Simulation summary

Compound; Functional; Remark; 0 K thermochemical threshold energy [eV]
the gas-phase dissociative ionization e⁻ + FeCpCl(CO)2 → FeCpCl(CO)⁺ + CO + 2 e⁻; PBE0-D3(BJ)//ωB97X-D3(BJ); not checked against measurements; 8.42
TiF₃ + H⁻ channel of DEA to gaseous TiHF₃; r2SCAN-D4//ωB97X-D3(BJ); not checked against measurements; 1.84
gas-phase dissociative electron attachment e⁻ + IrMe → Ir + CH3⁻; B2GP-PLYP-D3(BJ)//ωB97X-D3(BJ); not checked against measurements; 2.90
gas-phase ion-pair formation e⁻ + AlCl(OSiMe3) → AlCl⁻ + OSiMe3⁺ (rearranged) + e⁻; r2SCAN-D4//ωB97X-D3(BJ); not checked against measurements; 9.63
the gas-phase ion-pair formation e⁻ + CCl2BrI → CCl2Br⁺ + I⁻ + e⁻; ωB97M-V//ωB97X-D3(BJ); not checked against measurements; 6.55
gas-phase ion-pair formation e⁻ + Ta(NtBu)(NEt2) → Ta(NEt2)⁻ + NtBu⁺ (rearranged) + e⁻; B2GP-PLYP-D3(BJ)//ωB97X-D3(BJ); not checked against measurements; 12.24
gas-phase dissociative ionization e⁻ + BH(NEtMe) → BH⁺ + NEtMe + 2 e⁻; PBE0-D3(BJ)//ωB97X-D3(BJ); not checked against measurements; 14.38
gas-phase EI fragmentation pathway InCl₂(AsH₃) + e⁻ → [InCl₂]⁺ + AsH₃ + 2e⁻; B2GP-PLYP-D3(BJ)//ωB97X-D3(BJ); not checked against measurements; 8.55
gas-phase dissociative electron attachment e⁻ + Hf(CF3)(OMe)3 → Hf(OMe)3⁻ + CF3; ωB97M-V//ωB97X-D3(BJ); not checked against measurements; 3.30
dissociative ionization of gaseous SiHClBrI into SiHClBr + I⁺ + 2 e⁻ by electron impact; ωB97M-V//ωB97X-D3(BJ); not checked against measurements; 13.40
SnH₂⁺ (weakly bound cluster of fragments) + SiH₃ + 2e⁻ product channel of electron collisions with SnH₂(SiH₃) in the gas phase; B2GP-PLYP-D3(BJ)//ωB97X-D3(BJ); not checked against measurements; 9.37
the gas-phase dissociative electron attachment e⁻ + Rh(CO)2(NO) → Rh(CO)2 + NO⁻; r2SCAN-D4//ωB97X-D3(BJ); not checked against measurements; 2.03